DFT results

With transition-state theory with Eckart tunneling on PBE0-D3(BJ)//ωB97X-D3(BJ), we obtain for the gas-phase protolysis Hf(N(CH3)2)3Cp + HI → Hf(N(CH3)2)3I + CpH (remark: the same calculation in ωB97M-V missed its lab check on rates; a far lower saddle may exist) a log10 k at 100 °C (high-pressure limit, k in cm³ molecule⁻¹ s⁻¹) of -28.5, a log10 k at 200 °C (high-pressure limit, k in cm³ molecule⁻¹ s⁻¹) of -25.4, a log10 k at 300 °C (high-pressure limit, k in cm³ molecule⁻¹ s⁻¹) of -23.4 and a log10 k at 400 °C (high-pressure limit, k in cm³ molecule⁻¹ s⁻¹) of -22.0.
Calculations on an N atom (in C12H31MoN4; bonded to 2 C and Mo; accepting an H bond from O) of reacted Mo(NtBu)2(NMe2)2 (turned into C12H31MoN4 (with H from the slab, on O)) on Si(100)-(2×1):H,OH with one of each on every dimer and all OH along the same edge of the row (adsorbate coverage of 0.42 per nm²) with HSE06 ΔSCF on r2SCAN+rVV10 geometries (remark: its lab check passed, but had no case like this; the surface is metastable, as it has a lower form; other products may be lower) yield a N 1s core-level binding energy (CLBE, from the surface's pre-adsorption vacuum level, aligned to one measured peak) of 402.35 eV.
With ωB97M-V/C-PCM//B3LYP-D4, we obtain for the attack of two HF on the Si-C bond of Si(OH)F2-CH2SiH3 (cluster model for SiC or SiCO) in water (associative (A) path, second alternative to the lowest found, 3 added explicit waters, 1 M preassembled etchant) (remark: this method missed its lab check) an activation free energy at 25 °C (largest rise from the reactants or any earlier minimum) of 152.8 kJ/mol.
Calculations on initially bare 4H-SiC(11-20), after adsorbing 11.2 HCl per nm² (1.07 nm² cell) with r2SCAN+rVV10 (remark: a rebuilt layer, which a real surface needn't reach; from a provisional projection) yield an initial-state average ICOHP of the back bonds to C left unbroken, for surface Si that gains 1 added Cl neighbours of -8.34 eV and a final-state average ICOHP of the unbroken back bonds to C of surface Si atoms having 1 added Cl neighbors of -7.26 eV.
Calculations on the zirconium–aluminum complex (ZrSi–AlSi) in α-quartz SiO2 [P3221] (charge 0, spin 1/2, about C1 symmetry, nucleus: O with 2 Si at 1.61 to 1.62 Å, 4.75 Å from the atom with the most spin) with HSE06 (remark: HSE06, which gave the structure, may spread the hole too far) yield an isotropic ¹⁷O hyperfine constant A_iso of -0.24 MHz, a uniaxial hyperfine constant b of the oxygen-17 nucleus (A∥ = a + 2b) of -3.84 MHz, an electric quadrupole interaction constant eQV_zz/h of O-17 of -5.07 MHz, a ηQ of 0.36, a Voronoi spin population of the atom of 0.020 electrons and a PAW-sphere p spin population of the atom of 0.019 electrons.
With RPBE//rev-vdW-DF2, we obtain for the reaction Rh(cyclo[CH2CH2CHCHCH2CHCHCH])(Cp)* → Rh(Cp)* + cyclo[CH2CH2CHCHCH2CHCHCH]* on Rh(211) (remark: an adsorbate's ring lies on the surface, and has nearly left its metal) an activation barrier relative to the adsorbed reactant of 0.16 eV.
Calculations on SiCl4 adsorbed on silicon-terminated PtSi(011) (lattice axes b < a < c) with a precoverage of 5.7 Cl per nm² (supercell area of 1.58 nm²) with rev-vdW-DF2 (remark: the surface itself rearranges) yield a Cl-Si bond length of the adsorbed species of 2.04 Å.
With HSE06-D3(BJ)//r2SCAN+rVV10, we obtain for the ligand transfer F* + TiCl4 → Cl* + TiFCl3, which hands Cl to a top Al atom (originally bonded to 3 O and 3 F; already with 2 Cl in place of as many F) on fluorinated α-Al2O3(0001) with 15.3×10¹⁴ F/cm² (1.37 nm² supercell) (remark: not checked against measurements) an adsorption energy of the reactant in the initial state, negative when bound of -0.53 eV.